Simulation summary

Calculations on the (010) facet of BiAuCaSe3 in P21/m, no. 11 (8.1 Å film) with r²SCAN yield an ionization energy of 5.2 eV.

Calculations on a sheet of AsP in P21/m (4 layers) with r²SCAN+D4 yield an ionization energy of 5.0 eV.

Calculations on the (11-20) facet of ZnHg2MgTe4 in R3m, no. 160 (6.8 Å film) with HSE06 yield an ionization energy of 5.6 eV.

With HSE06, we obtain for the (100) facet of SnCs2Br4I2 in I4/mmm, no. 139 (4.0 Å film) an ionization energy of 6.9 eV.

Calculations on a two-dimensional (2D) nanosheet of MoWSe2Te2 in Cm, no. 8 (3 layers) with HSE06+D3 (remark: doubtful) yield an ionization energy of 5.2 eV.

With GAM, we obtain for the (001) facet of Ba2Se3 in P-1, no. 2 (6.5 Å film) an ionization energy of 3.8 eV.

Calculations on the (11-20) facet of SnPbK2As2 in P3m1, no. 156 (8.4 Å film) with r²SCAN yield an ionization energy of 3.4 eV.

Calculations on the (010) facet of SnNaF2Br in P21/m, no. 11 (8.1 Å film) with HSE12s yield an ionization energy of 6.2 eV.

Calculations on the (100) facet of GaIn5P6 in C2, no. 5 (12.3 Å film) with MS0 yield an ionization energy of 5.4 eV.

Calculations on a film, in (100) orientation, of Zn2SrAs2 (about 8 Å thick (on the ordered crystal's own axes)) with r²SCAN yield an ionization energy of 3.8 eV.

With HSE06, we obtain for the (010) facet of Bi3AsTe3 in P21/m, no. 11 (8.6 Å film) an ionization energy of 4.9 eV.

With r²SCAN+D3(BJ), we obtain for the (100) surface of BaAl2Te4 in P4/nbm (12.7 Å film) an ionization energy of 5.7 eV.

Calculations on the (11-20) facet of AlBN2 in R3m, no. 160 (7.1 Å film) with LAK yield an ionization energy of 5.0 eV.

Calculations on the (11-20) facet of CdGeTeO6 in P312, no. 149 (5.1 Å film) with PBEsol yield an ionization energy of 7.6 eV.

With LDA, we obtain for a two-dimensional (2D) nanosheet of Sn3S4Se2 in C2/m, no. 12 (1 layer) an ionization energy of 6.3 eV.

With HISS, we obtain for a sheet of Ti2Sn3S4Se6 in Cm (2 layers) (remark: doubtful) an ionization energy of 6.7 eV.

Calculations on the (001) facet of orthorhombic AlYO3 (5.2 Å film) with r²SCAN yield an ionization energy of 5.8 eV.

Calculations on a two-dimensional (2D) nanosheet of AuAgCl4 with HISS yield an ionization energy of 8.4 eV.

With PBEsol, we obtain for the (100) surface of Na2TlNbO4 in I-42m (14.7 Å film) an ionization energy of 6.2 eV.

Calculations on the (110) facet of cubic K2GeF6 (5.8 Å film) with HSE06 yield an ionization energy of 10.1 eV.

Calculations on the (100) facet of AlSb in P42/mnm, no. 136 (11.2 Å film) with HISS+SOC yield an ionization energy of 5.4 eV. In the lab, AlSb (phase not stated) shows an ionisation energy of 5.22 eV (photothreshold).

Calculations on the (110) facet of TaInO3 in C2/m, no. 12 (12.5 Å film) with PBEsol yield an ionization energy of 5.7 eV.

With PBEsol, we obtain for the (10-10) facet of MnSe in P63mc, no. 186 (3.6 Å film) (remark: not the ground state) an ionization energy of 4.3 eV.

With r²SCAN+rVV10, we obtain for a sheet of Ta2Cr2O11 in R-3m (2 layers) an ionization energy of 8.7 eV.

With LDA, we obtain for the (100) facet of SiSn in Pmna, no. 53 (4.2 Å film, hydrogen-capped) an ionization energy of 5.0 eV.

Calculations on a sheet of InBr3 in C2/m (2 layers) with PBEsol+D3 yield an ionization energy of 7.0 eV.

With AM05, we obtain for a neutral oxygen-site vacancy (VO) (next to 1 Ni and 2 Pt) in a sheet of NiPt3O8 (36-atom cell) (remark: doubtful: the cell isn't fully relaxed) an ionization energy of 7.1 eV.

Calculations on a sheet of YFeF6 in C2/m (2 layers) with HSE06 yield an ionization energy of 10.6 eV.

With r²SCAN, we obtain for the (100) surface of ZnTa2O6 in P42/mnm (9.5 Å film) an ionization energy of 8.0 eV.

Calculations on the (10-11) facet of Zr2N2Se in P63/mmc, no. 194 (9.2 Å film) with HISS yield an ionization energy of 6.5 eV.

Calculations on the (100) surface of MgMnBi2S4Br2 in C2/m (12.5 Å film) with HISS (remark: not the ground state) yield an ionization energy of 5.6 eV.

With HSE06, we obtain for the (100) facet of Rb4CsI5 in Immm, no. 71 (7.8 Å film) an ionization energy of 5.7 eV.